With r2SCAN+rVV10, we obtain for KGe2SbTe4 in R-3m a wavenumber of the softest optical phonon of 42 cm-1 and a top of the phonon spectrum at Γ with the LO–TO correction applied of 177 cm-1.
Calculations on CuSb<sub>5</sub>S<sub>8</sub> in P-1, #2 with r2SCAN+rVV10 yield a wavenumber of the softest optical phonon of 26 cm-1 and a top of the phonon spectrum at Γ with the LO–TO correction applied of 343 cm-1.
Calculations on orthorhombic GeS with r2SCAN+rVV10 yield a wavenumber of the softest optical phonon of 44 cm-1 and a top of the phonon spectrum at Γ with the LO–TO correction applied of 338 cm-1.
Calculations on TlInSn2S4 in C2/m with r2SCAN+rVV10 yield a wavenumber of the softest optical phonon of 19 cm-1 and a top of the phonon spectrum at Γ with the LO–TO correction applied of 298 cm-1.
Calculations on Cd2Os(CN)6 in P-31m with r2SCAN+rVV10 yield a wavenumber of the softest optical phonon of 72 cm-1, a top of the phonon spectrum at Γ with the LO–TO correction applied of 2170 cm-1, a combined spectral width of the hyperbolic regions of 148 cm-1 and a wavenumber of the lowest infrared-active vibration of 92 cm-1.
Calculations on Cs2HfF6 in P-3m1 with r2SCAN+rVV10 yield a wavenumber of the softest optical phonon of 64 cm-1 and a top of the phonon spectrum at Γ with the LO–TO correction applied of 586 cm-1.
Calculations on NaUO<sub>5</sub>B in Cm, #8 with r2SCAN+rVV10 yield a wavenumber of the softest optical phonon of -27 cm-1 and a top of the phonon spectrum at Γ with the LO–TO correction applied of 1459 cm-1.
Calculations on SnHgTl<sub>2</sub>Te<sub>4</sub> in I-42m, #121 with r2SCAN+rVV10 yield a wavenumber of the softest optical phonon of 24 cm-1, a top of the phonon spectrum at Γ with the LO–TO correction applied of 192 cm-1 and a frequency ω for in-phase motion of thallium and its periodic copies of 39 cm-1.
With r2SCAN+rVV10, we obtain for NdTlO<sub>2</sub> in Fd-3m, #227 a wavenumber of the softest optical phonon of -47 cm-1.
Calculations on LiNiAs in Pnma with r²SCAN yield a wavenumber of the softest optical phonon of 68 cm-1, a maximum zone-center phonon frequency without the nonanalytic correction of 434 cm-1 and an RMS phonon frequency of 258 cm-1.
Calculations on AlNaS<sub>2</sub> in I4/mcm, #140 with r2SCAN+rVV10 yield a wavenumber of the softest optical phonon of 85 cm-1, a top of the phonon spectrum at Γ with the LO–TO correction applied of 507 cm-1 and a frequency ω for in-phase motion of sodium and its periodic copies of 130 cm-1.
With r2SCAN+rVV10, we obtain for K5HfTe3Cl3 in P21/m a wavenumber of the softest optical phonon of 26 cm-1 and a top of the phonon spectrum at Γ with the LO–TO correction applied of 201 cm-1.